Calculated properties

optB88-vdW//r²SCAN+rVV10 run on NH2/NH-terminated amorphous Si3N4 (4.3 NH2/nm², 4.3 NH/nm²), reaction Mo(C6H6)2 → Mo(C6H6)* + C6H6 at a full inhibitor layer of acetic acid (bound by AcOH + NH2* → C2H3O2* + NH3; 4.3 per nm²), slab cell with a surface area of 1.16 nm² (remark: not checked against measurements; a structure isn't fully relaxed; from a constrained structure, not a true saddle; its edge-sharing tetrahedra may be unusually reactive; one patch of a glass that a learned potential made; the slab has a lower form; the true top may be higher) finished: transition-state energy referenced to the reactants at infinite separation = 0.37 eV, change in transition-state energy due to the inhibitor (inhibited − uninhibited, most favorable site on each) = -0.65 eV
rev-vdW-DF2//r²SCAN+rVV10 run on clean Ru(0001) surface, reaction Ru(EtCp)2 → C14H17Ru* + H* (by C-H scission; Ru(EtCp)2 = bis(ethylcyclopentadienyl)ruthenium) at a full inhibitor layer of methoxytrimethylsilane (bound by SiMe3(OMe) → SiC4H11O* + ½ H2; 2.5 per nm²), slab cell with a surface area of 1.57 nm² (remark: not checked against measurements; an unconfirmed saddle) finished: transition-state energy referenced to the reactants at infinite separation = 0.89 eV, activation energy from the adsorbed state = 1.49 eV, change in transition-state energy due to the inhibitor (inhibited − uninhibited, most favorable site on each) = 2.73 eV
r²SCAN+rVV10 run on bare W(110), reaction WCl5 → WCl4* + Cl* at a full inhibitor layer of acetic acid (bound by AcOH → C2H3O2* + ½ H2; 7.4 per nm²), less one molecule per cell,, 1.48 nm² cell (remark: not checked against measurements; the inhibitors move aside, over an unknown barrier) finished: transition-state energy referenced to the reactants at infinite separation = 0.36 eV, energy of the adsorbed products relative to the separated reactants = -0.63 eV
rev-vdW-DF2//r²SCAN+rVV10 run on clean Cu(111) surface, reaction Hf(NMe2)4 → C8H23HfN4* + H* (by C-H scission; Hf(NMe2)4 = tetrakis(dimethylamido)hafnium) at a full inhibitor layer of 3-hexyne (bound by hexyne → C6H9* + ½ H2; 2.7 per nm²), less one molecule per cell,, slab cell with a surface area of 1.48 nm² (remark: not checked against measurements; an unconfirmed saddle; the inhibitors move aside, over an unknown barrier) finished: transition-state energy referenced to the reactants at infinite separation = 0.31 eV, activation energy from the adsorbed state = 1.06 eV
rev-vdW-DF2//r²SCAN+rVV10 run on amorphous HfO2 with 6.7 OH per nm², reaction [C4H10N]* + HfCl4 → Cl* + [C4H10N]HfCl3 at a full inhibitor layer of butylamine (bound by BuNH2 + OH* → C4H10N* + H2O; 4.2 per nm²), 1.19 nm² cell (remark: not checked against measurements; one patch of a glass that a learned potential made) finished: transition-state energy referenced to the reactants at infinite separation = 0.21 eV, activation energy from the adsorbed state = 0.69 eV, energy of the adsorbed products relative to the separated reactants = -0.12 eV, overall energy change of reaction from isolated reactants to isolated products = 0.22 eV
rev-vdW-DF2 on r²SCAN+rVV10 geometries run on amorphous-phase Al2O3, reaction Al-O + HF → Al-F + H-O of one molecule with one Al-O bond, one scissile bond of 1.88 Å selected for a low-lying transition state, with 5 O around the target Al and 3 Al around the leaving O, whose other bonds are at 94° and 131° to it (remark: barely checked against measurements; a learned potential made the glass; probably about 0.2 eV too low, to judge by coupled cluster on molecules; the search is unsure in glasses with a metal) finished: ETS (vs. free gas + empty glass) = -0.41 eV
rev-vdW-DF2//r²SCAN+rVV10 run on amorphous SiO2 with 4.1 OH per nm², reaction O-H* + Ru(C6H6)(chd) → O-Ru(C6H6)(chd·H)* (Ru(C6H6)(chd) = (benzene)(1,3-cyclohexadiene)ruthenium) at a full inhibitor layer of acetic acid (bound by AcOH + OH* → C2H3O2* + H2O; 3.4 per nm²), less one molecule per cell,, 1.45 nm² cell (remark: not checked against measurements; a spectator ligand has slipped on or left its metal; an unconfirmed saddle; one patch of a glass that a learned potential made; the slab has a lower form) finished: transition-state energy referenced to the reactants at infinite separation = 0.97 eV, activation energy from the adsorbed state = 1.64 eV, change in transition-state energy due to the inhibitor (inhibited − uninhibited, most favorable site on each) = 1.20 eV
rev-vdW-DF2 on r²SCAN+rVV10 geometries run on amorphous carbon-doped silicon oxide (SiCOH) with a methyl/Si molar ratio of two thirds (represented by Si27C18O45H54), reaction Si-CH3 + H2 → Si-H + CH4 of one molecule with one Si-CH3 bond, one bond selected for low ETS, r = 1.83 Å, θ(Si–C–X) = 110°/111°/113°, nearest neighbors of attacked Si: 3 O and 1 C, of leaving C: 3 H and 1 Si (remark: barely checked against measurements; the glass is a bond-switching model; other bonds change too; probably about 0.2 eV too low, to judge by coupled cluster on molecules) finished: ETS (vs. free gas + empty glass) = 2.80 eV, ETS − E(lowest state of the molecule beside the bond) = 2.81 eV
r²SCAN+rVV10 run on amorphous TiO2 surface with an OH density of 4.1 nm⁻², reaction O-H* + TiCl4 → O-TiCl3* + HCl, slab cell with a surface area of 1.46 nm² (remark: this method missed its lab check on barriers; a higher saddle may lie on the way; one patch of a glass that a learned potential made) finished: transition-state energy referenced to the reactants at infinite separation = -1.08 eV
r²SCAN+rVV10 run on amorphous hydrogenated silicon carbonitride (a-SiCN:H) containing 39 at.% hydrogen (Si36N22C28H54 model), reaction Si-N + H2S → Si-SH + H-N of one molecule with one Si-N bond, attack on Si with 2 N and 2 C neighbours at one 1.77 Å bond selected for a low-lying transition state, the departing N having 1 H and 2 Si neighbours at 116° and 118° to the bond (remark: barely checked against measurements; the glass is a bond-switching model; probably about 0.2 eV too low, to judge by coupled cluster on molecules; the highest of 2 saddles; the attacked bond doesn't fully break; a higher saddle may lie on the way) finished: ETS (vs. free gas + empty glass) = 0.13 eV, ETS − E(lowest state of the molecule beside the bond) = 0.56 eV
r²SCAN+rVV10 run on clean Mo(110) surface, reaction MoCl5 → MoCl4* + Cl* at a full inhibitor layer of HCOOH (bound by HCOOH → CHO2* + ½ H2; 7.2 per nm²), slab cell with a surface area of 1.54 nm² (remark: not checked against measurements; the inhibitors move aside, over an unknown barrier) finished: transition-state energy referenced to the reactants at infinite separation = 0.20 eV, energy of the adsorbed products relative to the separated reactants = 0.08 eV
rev-vdW-DF2//r²SCAN+rVV10 run on clean C54-TiSi2(001), reaction Hf(NMe2)4 → Hf(NMe2)3* + NMe2* (Hf(NMe2)4 = tetrakis(dimethylamido)hafnium) at a full inhibitor layer of bis(dimethylamino)dimethylsilane (bound by SiMe2(NMe2)2 → SiC4H12N* + C2H6N*; 1.3 per nm²), slab cell with a surface area of 1.57 nm² (remark: not checked against measurements; the inhibitors move aside, over an unknown barrier; the slab has a lower form) finished: transition-state energy referenced to the reactants at infinite separation = 2.57 eV, activation energy from the adsorbed state = 3.18 eV, change in transition-state energy due to the inhibitor (inhibited − uninhibited, most favorable site on each) = 5.18 eV